Q: What does PBEsol+SOC give for Fe6Si [R-3m] (no spin) (remark: doubtful: it includes the strain energy of another functional's geometry)?
A: The energy relative to the ferromagnetically initialized state is 305.9 meV per Fe atom.

Q: What does HSE12 give for Fe2ZnAl [I4/mmm] (no spin) (remark: doubtful: it includes the strain energy of another functional's geometry)?
A: The energy relative to the ferromagnetically initialized state is 2032 meV per Fe atom.

Q: What does HSE06 hybrid DFT give for Sr2FeAsO6 [I4/m] (antiferromagnetic order between adjacent (101) planes) (remark: doubtful: it includes the strain energy of another functional's geometry)?
A: The energy relative to the ferromagnetically initialized state is -17.48 meV per Fe atom.

Task: estimate the DFT-LDA result for Fe2Pt5Zn [I4/mmm] (spin-restricted) (remark: doubtful: it includes the strain energy of another functional's geometry).
Answer: energy relative to the ferromagnetically initialized state 375.3 meV per Fe atom

Task: estimate the HSE06 hybrid DFT result for Sr3LaTa2Fe2O12 [P1] (spin-restricted) (remark: doubtful: it includes the strain energy of another functional's geometry).
Answer: energy relative to the ferromagnetically initialized state 1794 meV per Fe atom

Task: estimate the vdW-DF-cx result for Fe2Ga2O5 [P-3m1] (spin-restricted) (remark: doubtful: it includes the strain energy of another functional's geometry).
Answer: energy relative to the ferromagnetically initialized state 1056 meV per Fe atom

Task: estimate the DFT (PBEsol) result for Fe5Pt6Pd [Cmmm] (spin-restricted) (remark: doubtful).
Answer: energy relative to the ferromagnetically initialized state 571.3 meV per Fe atom

Q: What does r2SCAN meta-GGA give for FeNbF6 [Fm-3m] (antiferromagnetic order between adjacent (311) planes) (remark: doubtful: it includes the strain energy of another functional's geometry)?
A: The energy relative to the ferromagnetically initialized state is 256.8 meV per Fe atom.

Q: What does DFT (PBEsol) give for BaLaFe2O5 [P4/mmm] (spin-restricted) (remark: doubtful)?
A: The energy relative to the ferromagnetically initialized state is 649.1 meV per Fe atom.

Q: What does rev-vdW-DF2 give for trigonal FeGa2S4 (spin-restricted)?
A: The energy relative to the ferromagnetically initialized state is -460.3 meV per Fe atom.

Task: estimate the AM05 result for Cs2FeF6 [P-3m1] (spin-restricted) (remark: doubtful: it includes the strain energy of another functional's geometry).
Answer: energy relative to the ferromagnetically initialized state 676.2 meV per Fe atom

Q: What does r2SCAN meta-GGA give for PtPd3Fe4 [I4/mmm] (antiferromagnetic order between adjacent (001) planes) (remark: doubtful: it includes the strain energy of another functional's geometry)?
A: The energy relative to the ferromagnetically initialized state is 76.25 meV per Fe atom.